Simulation summary

Compound  Space group  Case  Theory  Remark  Result
BeGeAsP  Pm  neutral P vacancy (next to 3 Be and 1 Ge), 32-atom supercell, elemental reference states  WC  doubtful: it includes the strain energy of another functional's geometry  formation energy 2.15 eV
In3GaSe2S2  P3m1  -  DFT (LDA)  -  reciprocal of the direction-averaged inverse hole effective mass 0.154 m_0; E_mix (ref. In2SeS and Ga2SeS, both P-6m2) 27.04 meV per atom
Au3Y3Se5S  R3  -  PET-OMat-S (machine-learned potential)  -  isotropic aggregate VS 1.311 km/s; ΘD (elastic) 145.6 K
B2NAs  C2/m  (010) surface plane, film 4.0 angstroms in thickness  DFT (r2SCAN)  -  WF 4.79 eV
GeSe2 (germanium(IV) selenide)  Fdd2  (010) surface plane, film 21.6 angstroms in thickness  DFT (PBEsol)  -  ionization potential 5.86 eV
ordered PbSe0.5Te0.5  Pm  neutral Pb-on-Te antisite (site 3 of 3), 24 atoms per supercell  DFT (PBE)  -  mean outward NN displacement Δr around the defect 0.004 Å; maximum atomic displacement in the host lattice 0.060 Å
K5NaMnCl8  Immm  -  PET-OMat-S (machine-learned potential)  -  isotropic aggregate VS 2.122 km/s; ΘD (elastic) 222.6 K
Hf2S2TeSe  P3m1  neutral S vacancy (site 4 of 4), 36 atoms per supercell  PBE+D3(BJ)  -  mean outward NN displacement Δr around the defect 0.315 Å; maximum atomic displacement in the host lattice 0.334 Å